Calculations on the reaction AlCl3(g) → AlCl2* + Cl* (dissociative adsorption) at two bonded surface atoms (bare Si and bare Si) on hydrogen-passivated silicon (110) surface outside the reaction site (lateral cell area of 1.25 nm²) with transition-state theory on r2SCAN+rVV10 (remark: this method missed its lab check on barriers; a higher saddle may lie on the way; the saddle covers only a later part of the step) yield a log10 of the rate coefficient in s⁻¹ for crossing the barrier from the path's starting point at 1000 °C of 12.5.
With transition-state theory on RPBE//r2SCAN+rVV10, we obtain for the etch step (*N)2(*NH)SiH + HF(g) + H2O(g) → (*N)2(*NH)SiF + H2(g) + H2O(g) (HF replacing H, with H2O as the proton's relay) on (0001) surface of β-Si3N4 terminated by NH2 (6.0 nm⁻²) and NH (6.0 nm⁻²) (1.50 nm² slab model) (remark: r2SCAN+rVV10 missed its lab check on barriers; a higher saddle may lie on the way) a log10 of the elementary-step rate constant in s⁻¹ from the adsorbed state at T = 25 °C of -19.3, a log10 of the elementary-step rate constant in s⁻¹ from the adsorbed state at T = 250 °C of -5.6 and a log10 of the elementary-step rate constant in s⁻¹ from the adsorbed state at T = 600 °C of 1.7.
With transition-state theory on HSE06-D3(BJ)//r2SCAN+rVV10, we obtain for the reaction O-H* + AlMe3 → O-AlMe2* + CH4 (first ligand exchange) on amorphous SiO2 with a surface OH density of 4.1 nm⁻² (lateral cell size 1.45 nm²) (remark: r2SCAN+rVV10 missed its lab check on barriers; one patch of a glass that a learned potential made) a log10 surface reaction rate constant (s⁻¹, from the adsorbed state, 100 °C) of 11.4, a log10 surface reaction rate constant (s⁻¹, from the adsorbed state, 200 °C) of 11.7, a log10 surface reaction rate constant (s⁻¹, from the adsorbed state, 300 °C) of 11.9 and a log10 surface reaction rate constant (s⁻¹, from the adsorbed state, 400 °C) of 12.1.
With transition-state theory on r2SCAN+rVV10, we obtain for the reaction SiH2CH3* + H* → SiH2* + CH4(g) (elimination from an adsorbed fragment; the group's CH3 leaves with the other site's H) at the two atoms of one dimer (Ge-SiH2CH3 and Ge-H) on Si(001)-(2×1) with all other surface sites capped by H (lateral cell area of 2.36 nm²) (remark: not checked against measurements) a common logarithm of the reaction rate constant over the barrier (s⁻¹) at T = 400 °C of -5.9, a common logarithm of the reaction rate constant over the barrier (s⁻¹) at T = 600 °C of -1.6, a common logarithm of the reaction rate constant over the barrier (s⁻¹) at T = 800 °C of 1.1 and a common logarithm of the reaction rate constant over the barrier (s⁻¹) at T = 1000 °C of 2.9.